Computed values

single Nb atom adsorbed on Rh(111) by PBEsol (remark: the same calculation in r2SCAN+rVV10 missed its lab check on metal adatoms) => adsorption energy relative to the free atom (negative = bound) -7.668 eV
pre-reaction complex for the gas-phase abstraction reaction AlH(CH3)2 + O → AlH(CH2)(CH3) + OH, S = 1 by PW6B95-D3(BJ)//ωB97X-D3(BJ) (remark: not checked against measurements) => H(298 K) − ΣH(free reactants, 298 K) -164.5 kJ mol⁻¹
reaction Hf(cyclo[CCHCHCHCH])(NH)Cl* → Hf(cyclo[CCHCHCHCH])(NH)* + Cl* on Hf/N-terminated HfN(100) by r2SCAN+rVV10//rev-vdW-DF2 (remark: the same calculation in rev-vdW-DF2 missed its lab check) => transition-state energy relative to the adsorbed reactant 0.87 eV
bare W(211) slab, recoil ejection of W from the surface, outward normal recoil of the highest atom, an W with 8 W-W surface bonds, cell area 0.98 nm², 0 K by RPBE on r2SCAN geometries (remark: the same calculation in r2SCAN missed its lab check on differences between elements' cohesive energies; the free atom's calculated spin isn't the real one's) => neutral W removal energy at frozen geometry 9.02 eV
rearranged form of amorphous HfO2 with F, then modified (O replaced by 2 F: 3.3 per nm²), recoil ejection of HfF from the surface, kick along the outward normal to the group HfF as a whole, which has 6 Hf-F bonds to the surface and whose Hf lies 1.82 Å below the highest atom, 1.19 nm² cell at 0 K, one trajectory after a recoil of 15.9 eV, the departing fragment being the kicked atoms with any ligands that hung on them, less any that have broken away by r2SCAN molecular dynamics (remark: may be off, as the trajectory didn't conserve energy well; a learned potential made the glass) => surface-normal kinetic energy of the escaping fragment at 14.51 fs 14.32 eV, surface-normal kinetic energy of the escaping fragment at 26.91 fs 11.49 eV, surface-normal kinetic energy of the escaping fragment at 43.34 fs 7.56 eV, surface-normal kinetic energy of the escaping fragment at 65.4 fs 4.61 eV, surface-normal kinetic energy of the escaping fragment at 89.78 fs 4.09 eV, surface-normal kinetic energy of the escaping fragment at 115.8 fs 3.39 eV
Si(GeH3)(OH)2–GeH3 + H2O (aqueous Si–Ge cleavage, SiGe cluster model), extra explicit H2O: 3, medium: pure water, mechanism: associative by DLPNO-CCSD(T)/CBS//B3LYP-D4 plus ωB97M-V/SMD solvation (remark: this method missed its lab check; the change with temperature is unreliable; ωB97M-V's barriers for Ge and SiGe are far above those from measured etch rates) => log10 of the Eyring rate constant per bond (s⁻¹) in pure water at 80 °C -0.7, log10 of the Eyring rate constant per bond (s⁻¹) in pure water at 160 °C 0.3
CH3CH2OH adsorbed on Ru(0001) precovered with 2.0 CH2CHCHCH2 per nm², 1.02 nm² cell by r2SCAN+rVV10//rev-vdW-DF2 (remark: the same calculation in rev-vdW-DF2 missed its lab check on clean surfaces; it binds differently on the clean surface) => ΔΔE_ads vs. clean surface (positive = weaker binding) 0.28 eV
α-cristobalite SiO2(101) at a hydroxyl coverage of 4.9 nm⁻² (one OH per silanol Si), reaction Al-O-H* + LaCp3 → Al-O-La(C5H5)2* + CpH (next cycle's ligand exchange; following O-H* + AlMe3 → O-AlMe2* + CH4 and then O-AlMe2* + H2O → O-AlMe(OH)* + CH4 and then O-AlMe(OH)* + H2O → O-Al(OH)2* + CH4; the grafted Al is bonded to one O and one OH of the surface), periodic cell with a 1.63 nm² cross section by transition-state theory on rev-vdW-DF2//r2SCAN+rVV10 (remark: r2SCAN+rVV10 missed its lab check on barriers; the products lie above the transition state; the reference surface relaxed to a lower form; the starting fragment isn't quite the equation's) => base-10 log of the elementary-step rate constant, in s⁻¹, from the adsorbed initial state at 100 °C 9.1, base-10 log of the elementary-step rate constant, in s⁻¹, from the adsorbed initial state at 200 °C 10.0, base-10 log of the elementary-step rate constant, in s⁻¹, from the adsorbed initial state at 300 °C 10.5, base-10 log of the elementary-step rate constant, in s⁻¹, from the adsorbed initial state at 400 °C 10.9
BN (F-43m), interstitial Fe, charge -1, 1 unpaired electron by HSE06 (remark: from a small supercell, whose images affect the defect strongly) => shortest Fe–N interatomic distance 1.69 Å, bond-stretching force constant k between Fe and its nearest N neighbor 38.0 eV/Å², interatomic separation r(Fe-B) for the 2 B atoms closest to Fe 1.81 Å, radial force constant kr between Fe and each of its 2 nearest B neighbours 20.0 eV/Å², d(Fe–B) for the 3rd nearest B atom 1.83 Å, spring constant for stretching between iron and the 3rd closest boron atom 14.9 eV/Å²
CH2 on CH3-precovered (4.8 nm⁻²) Si-terminated tetragonal WSi2(112), simulation cell of 1.24 nm² in the surface plane by optB88-vdW//rev-vdW-DF2 (remark: the same calculation in rev-vdW-DF2 missed its lab check on clean surfaces; the surface itself rearranges) => ΔΔE_ads vs. clean surface (positive = weaker binding) 0.38 eV
amorphous Ta2O5 capacitor with TiN(001) electrodes and 5.2 excess O atoms per nm², O atom (bonded to 2 Ta at 1.88 to 1.97 Å with an angle of 138°; 2.5 Å from the defect's centre; 4.1 Å into the amorphous Ta2O5 from the electrode's outer plane) at interstitial O (1.8 Å into the amorphous Ta2O5 from the electrode's outer plane) in a stack by LAK ΔSCF on r2SCAN geometries (remark: atoms' shifts narrowly missed their lab check; one small model of the interface; includes a wider rearrangement of the stack; the oxide's binding energies are probably too high) => O 1s BE (vs. EF, calibrated to one measured line) 530.22 eV
missing oxygen atom near the interface of o-Hf0.5Zr0.5O2(100) on a-Al2O3, distance to interface 2 = 5.1 Å, in a-Al2O3, Al coordination number 3 by HSE06 (remark: one site in one model; a metastable level; a lower structure may be missing; this method missed its lab check; includes rebonding) => ε_vert(+1 → +2) − E_VBM(orthorhombic Hf0.5Zr0.5O2) 0.99 eV, lattice relaxation energy following the vertical +1 → +2 transition 2.43 eV, ΔQ (+2/+1) 9.7 amu^½ Å
bare RuO2(110), ordered monolayer of the carboxylic acid C13H26O2 (R-COOH → RCOO* + H*, R = dodecyl, H* on a surface anion) by optB88-vdW on rev-vdW-DF2 geometries (remark: not checked against measurements; r2SCAN+rVV10's magnetism here may be an artefact; a small difference, which magnifies errors; at one density or more, not every molecule is bonded to the surface; at one density or more, protons moved, so the layer isn't quite the equation's product; at one density or more, without spin, though the layer may be magnetic) => ΔE_rxn per additional molecule for a coverage change from 3.40 to 5.10 nm⁻² (exothermic if negative) -2.2 eV
Sr/Zr co-doped zinc-blende AlN (8.33% Sr and 8.33% Zr, as fractions of cation sites), unstressed, disorder represented by a single Al40Sr4Zr4N48 quasirandom cell by HSE06 on r2SCAN+rVV10 geometries (remark: this method missed its lab check) => computed energy band gap (counting any defect levels) 3.02 eV
ScAl (Pm-3m), free-standing 1.19 nm thick (110) film, 5 atomic layers by PBEsol on rescaled r2SCAN geometries => N(EF) 0.585 states/(eV atom)
trigonal Ta2N (P-31m), bound S–vacancy pair, with the vacancy on the N site,, most stable of the nonequivalent N vacancy sites, S neighboring 6 Ta by PBEsol on rescaled r2SCAN geometries (remark: not checked against measurements; the lowest interstitial has a host atom off its site, which may take a high barrier to reach; in the undisturbed crystal it would dissolve less, bind to vacancies more strongly and perhaps move faster) => interstitial S–vacancy binding energy without zero-point correction (positive = attractive) 2.53 eV, zero-point-corrected vacancy binding energy E_bind of interstitial S (ZPE from r2SCAN, positive when binding is favorable) 2.53 eV
OH-terminated β-Ga2O3(010) with 5.8 terminal OH/nm² plus 5.8 bridging OH/nm², reaction OH* + phenol → OPh* + H2O (surface group's replacement), 1.37 nm² slab cell by RPBE//r2SCAN+rVV10 (remark: not checked against measurements) => E_ads of the unreacted molecule (negative = bound) 0.09 eV, E_rxn (separated products vs. separated reactants) 0.23 eV, reaction energy for the lowest-energy site found, between separated reactants and separated products 0.29 eV, E(adsorbed products) − E(separated reactants), before desorption 0.62 eV, desorption energy of the gaseous product -0.39 eV
Si4O5N2-covered Si(001), regular Si-Si bond with added 2 H (charge 0; 1.0 Å into the Si from the interface; nearest its centre are Si at 0.7 Å, H at 0.8 Å and O at 2.0 Å) in a stack by PBEsol on HSE06 geometries (remark: atoms' shifts narrowly missed their lab check; one small model of the interface; a bond of the stack has broken) => initial-state Si 2p core-electron binding energy shift (ΔCEBE) induced by the defect on one atom lying 3.3 Å from its centre, the higher in value of 2 classes at that radius 0.08 eV, change in initial-state O 1s binding energy caused by the defect at one atom 3.4 Å from its centre -0.09 eV, change in initial-state Si 2p binding energy caused by the defect at one atom 3.5 Å from its centre -0.01 eV, change in initial-state Si 2p binding energy caused by the defect at one atom 3.7 Å from its centre -0.05 eV, change in initial-state O 1s binding energy caused by the defect at one atom 3.8 Å from its centre 0.00 eV, change in initial-state Si 2p binding energy caused by the defect at one atom 4.4 Å from its centre -0.06 eV
V_O–2F complex near the interface of a-Al2O3 on a-SiO2, 1.7 angstroms inside the SiO2 (amorphous) from interface 1 by TASK (remark: one site in one model; shallow levels aren't counted; includes a wider rearrangement of the stack) => stable defect charge at EF − EV = 0, with EV that of a-Al2O3 1 e, most stable charge state when EF lies at the CBM of a-Al2O3 0.00 e
amorphous Ga-Zn oxide (Ga:Zn = 1:2), Zn atom (bonded to 4 O; 3.31 Å from the defect) at an O vacancy (charge 0; the missing O was bonded to 1 Ga and 3 Zn; nearest metals Ga at 1.4 Å, Zn at 1.6 Å, Zn at 2.2 Å, Zn at 2.3 Å and Zn at 3.2 Å) by HSE06 on r2SCAN geometries (remark: such values missed their lab check; a learned potential made the glass; the sign means little, as η is near 1) => ⁶⁷Zn quadrupole coupling constant (C_Q) -33.0 MHz
elementary step SiH2I2* → SiH2I* + I* on the Cl-precovered (8.8 per nm²) Si-terminated RhSi(011) surface of MnP type, axes b < a < c, simulation cell of 1.58 nm² in the surface plane by RPBE//rev-vdW-DF2 (remark: a lower path may have been missed; any barrier to entering the layer is left out) => transition-state energy referenced to the vapor-phase reactant 2.40 eV
zinc blende ZnO with Se on 4.17% of the anion sites, Zn48O46Se2 supercell, zero stress by r²SCAN (remark: not checked against measurements) => cell parameter a 4.595 Å
adsorbed OCHCC(O)O on Ir(100) by r2SCAN+rVV10//rev-vdW-DF2 (remark: the same calculation in rev-vdW-DF2 missed its lab check) => formation energy (gas-phase references: H2O, CH4, H2) 3.90 eV
amorphous In-Ga-Zn oxide (In:Ga:Zn = 10:1:1), O atom (neighbours Zn at 1.93 Å (which has 3 O), In at 2.03 Å (5 O), In at 2.11 Å (5 O); 3.52 Å from the defect) at an O vacancy holding one H (charge +1; as H on metal; the missing O was bonded to 3 In and 1 Zn; nearest metals In at 2.2 Å, In at 2.3 Å, Zn at 2.7 Å, In at 2.7 Å and Zn at 3.6 Å) by LAK ΔSCF on r2SCAN geometries (remark: not checked against measurements; a learned potential made the glass; without the cell's charged background, about 0.2 eV higher per unit of positive charge) => O 1s binding energy relative to the average for oxygen in the defect-free film 0.28 eV